First-principles data

DFT-r2SCAN run on MgSiF6 [Fm-3m] finished: enthalpy of formation = -3.6 eV atom⁻¹